DFT results

Ir2NiCoAl8 [C222]; PBE; volume 15 Å³ per atom
tetragonal Ti7C3N4 [I4mm, #107], at 1.5 GPa; LAK; density of states within about 0.4 eV of the Fermi level 0.316 states/eV per atom
hexagonal CrFeB4 [P-6m2, #187]; PET-OMat-S (machine-learned potential); lowest optical phonon at the zone centre (negative if imaginary) 259.2 cm⁻¹
monoclinic NiAg2Hg [C2/m, #12], -0.8% biaxial strain in the (100) plane; MACE-MPA-0 (machine-learned potential); energy relative to the unstrained cell 0.697 meV/atom; mean in-plane stress, positive in tension -0.761 GPa
trigonal HfMoCN [P3m1, #156], -3.6% biaxial strain in the (0001) plane; MACE-MPA-0 (machine-learned potential); volume 11 Å³ per atom
hexagonal LaY [P-6m2, #187]; PBE; volume 35 Å³ per atom
TiGe2 [I4/mmm]; SCAN; density of states within about 0.2 eV of the Fermi level 0.877 states/eV per atom; mean Fermi velocity 4.512 10⁵ m/s
orthorhombic KNbO3, -2.25% biaxial strain in the (100) plane; PBEsol; longest distance from O to its first shell of neighbours 2.004 Å; strain normal to the (100) plane 1.076 %
rock-salt InN [Fm-3m, #225]; PBE+rVV10L; density of states within about 0.2 eV of the Fermi level 0.014 states/eV per atom; shear modulus (Hill average) 96.89 GPa; Young's modulus (Hill average) 243.3 GPa; elastic constant C11 264.1 GPa; elastic constant C12 116.5 GPa; elastic constant C44 116.2 GPa
hcp Lu, -1.5% uniaxial strain along [0001]; PET-OMAD-S (machine-learned potential); energy relative to the unstrained cell 1.739 meV/atom; uniaxial stress, positive in tension -1.367 GPa
orthorhombic perovskite LaGaO3; PBEsol; lattice constant a 5.500 Å; lattice constant b 7.771 Å; lattice constant c 5.502 Å; density 7.248 g/cm³; mean distance to the nearest neighbour 2.064 Å; vs experimental value: a = 3.875 Å (perovskite, on the paper's own axes), density 7.208 g/cm³ (perovskite, from unit-cell volume)
MgZn3O4 [R-3m]; r²SCAN; formation energy -1.9 eV per atom